First-principles data

At the DFT-r2SCAN level, tetragonal BeHg₃S₄ [#121] (-1% (001) biaxial strain) shows a softest optical mode frequency at q = 0 (negative if unstable) of 26.21 cm^-1. According to SevenNet-l3i5 (machine-learned potential), orthorhombic CoMo₃ [#71] (+0.5% [001] uniaxial strain) has a softest optical mode frequency at q = 0 (negative if unstable) of 71.20 cm^-1. At the DFT-PBEsol level, trigonal Ga₅AlN₂As₄ [#156] shows a softest optical mode frequency at q = 0 (negative if unstable) of 39.33 cm^-1. At the DFT-PBEsol level, tetragonal AgIn₃P₂Te₂ [#115] shows a softest optical mode frequency at q = 0 (negative if unstable) of 26.75 cm^-1. At the PET-OMAD-S (machine-learned potential) level, MgCu2Zn4 [I4/mmm] shows a softest optical mode frequency at q = 0 (negative if unstable) of 78.80 cm^-1. According to GAM, cubic Ba₂AuAs [#225] has a softest optical mode frequency at q = 0 (negative if unstable) of 56.38 cm^-1. According to PET-MAD-S 1.6 (machine-learned potential), tetragonal Hf₈Rh₂AgAu [#139] has a softest optical mode frequency at q = 0 (negative if unstable) of 53.54 cm^-1. According to DFT-PBEsol, tetragonal ZnInAl [#129] has a softest optical mode frequency at q = 0 (negative if unstable) of 58.11 cm^-1. According to PET-MAD-S 1.6 (machine-learned potential), cubic Cs₂LiIrCl₆ [#225] has a softest optical mode frequency at q = 0 (negative if unstable) of 62.22 cm^-1. At the DFT-PBEsol level, tetragonal Pt₄Pd₃Si [#139] (+3.38% [110]/[001] shear strain) shows a softest optical mode frequency at q = 0 (negative if unstable) of 72.80 cm^-1. According to MACE-MPA-0 (machine-learned potential), tetragonal AgCdSbO₄ [#82] (constrained to the AgZnSbO₄ lattice) has a softest optical mode frequency at q = 0 (negative if unstable) of 40.03 cm^-1. At the MACE-MPA-0 (machine-learned potential) level, trigonal YGa₃Al₂ [#164] shows a softest optical mode frequency at q = 0 (negative if unstable) of 81.40 cm^-1.